The Vac_Sb (q = 0) defect (site 2 of 4) in monoclinic Ge2Sb4STe7 in No. 8 (42-site supercell) was studied in HSE06, where its computed electronic gap between occupied and empty levels equals 0.000 eV. Within SOGGA11, BeTi in Pm-3m is found to have a computed electronic gap between occupied and empty levels of 0.000 eV. Within PBEsol, the Sn_Si defect in wurtz-stannite Cu2HgSiSe4 (1/4 substitution) is found to have a computed electronic gap between occupied and empty levels of 0.000 eV. In6NAs5 in Cm was studied in HISS, where its computed electronic gap between occupied and empty levels equals 0.178 eV. Within r2SCANh, stannite Cu2CdSnTe4 is found to have a computed electronic gap between occupied and empty levels of 0.680 eV. The Vac_O (q = 0) defect (site 4 of 5) in monoclinic Sc2AlNbO7 in No. 8 (33-site supercell) was studied in DSH, where its computed electronic gap between occupied and empty levels equals 3.963 eV. The P_Se defect (site 7 of 8) in trigonal HfZr2TiSe8 in No. 156 (1/32 substitution) was studied in vdW-DF3-opt2, where its computed electronic gap between occupied and empty levels equals 0.000 eV. Within HSE06, the Bi_Te defect (next to 4 Hg) in rhombohedral Hg3ZnSeTe3 in No. 160 (1/12 substitution) is found to have a computed electronic gap between occupied and empty levels of 0.000 eV. Within DD-RSH-CAM, the Te_I defect in tetragonal RbAgI2 in No. 119 (1/18 substitution) is found to have a computed electronic gap between occupied and empty levels of 2.377 eV, a total spin moment per cell of 1 μB and a largest local magnetic moment (spin contribution) of 0.597 μB. rhombohedral GaAl6N3P4 in No. 160 was studied in r²SCAN, where its computed electronic gap between occupied and empty levels equals 0.000 eV. Within HSE06, the S_P defect (site 2 of 5) in trigonal In5AlP5Sb in No. 156 (1/15 substitution) is found to have a computed electronic gap between occupied and empty levels of 0.000 eV. The Ga_P (q = 0) defect (next to 4 In) in monoclinic In3Ga2P2Sb3 in No. 8 (30-site supercell) was studied in HSE06 (remark: doubtful: the moment doesn't fit the electron count, so bands are partly filled on this k-mesh), where its computed electronic gap between occupied and empty levels equals 0.000 eV, its total spin moment per cell equals 1 μB and its largest local magnetic moment (spin contribution) equals 0.127 μB. The N_O defect in monoclinic BaH4O2Br2 in No. 15 (1/16 substitution) was studied in PBEsol, where its computed electronic gap between occupied and empty levels equals 1.257 eV. Within TM, the Al_Sn defect (site 3 of 3) in orthorhombic Pb5Sn3S4Se4 in No. 25 (1/6 substitution) is found to have a computed electronic gap between occupied and empty levels of 0.000 eV. monoclinic Ga4NAs3 in No. 6 was studied in HSE06, where its computed electronic gap between occupied and empty levels equals 0.151 eV. Within HSE06, monoclinic Ra3Mg2Sb4 in No. 12 is found to have a computed electronic gap between occupied and empty levels of 0.124 eV. The Sb_Se defect (3-fold site) in monoclinic In2ZrSe3 in No. 11 (1/12 substitution) was studied in vdW-DF-cx, where its computed electronic gap between occupied and empty levels equals 0.000 eV. Within GW (G₀W₀@r2SCAN), the H_O defect (site 1 of 2) in hexagonal SiO2 (silicon dioxide) in No. 182 (1/24 substitution) is found to have a computed electronic gap between occupied and empty levels of 4.359 eV. The S_N defect in orthorhombic KCN (potassium cyanide) in No. 59 (1/8 substitution) was studied in revM06, where its computed electronic gap between occupied and empty levels equals 3.371 eV, its total spin moment per cell equals 1 μB and its largest local magnetic moment (spin contribution) equals 0.366 μB. Within MS0, triclinic TaNb5As2P4 in No. 1 is found to have a computed electronic gap between occupied and empty levels of 0.000 eV. The Vac_As (q = 0) defect (site 2 of 3) in trigonal InAl3PAs3 in No. 156 (32-site supercell) was studied in SCAN+rVV10 (remark: doubtful: the moment doesn't fit the electron count, so bands are partly filled on this k-mesh), where its computed electronic gap between occupied and empty levels equals 0.000 eV. As substituting for Bi in MgBi2O6 in P42/mnm (25% As) was studied in PBEsol (remark: doubtful: the k-points may have missed a band edge, or a crossing of bands), where its computed electronic gap between occupied and empty levels equals 0.026 eV. The Ge_P defect in orthorhombic LaPS in No. 62 (1/8 substitution) was studied in optB88-vdW, where its computed electronic gap between occupied and empty levels equals 0.000 eV. Within HSE06+D3(BJ), the Vac_C (q = 0) defect in monoclinic AgNCO in No. 11 (32-site supercell) is found to have a computed electronic gap between occupied and empty levels of 1.943 eV, a total spin moment per cell of 2 μB and a largest local magnetic moment (spin contribution) of 0.668 μB.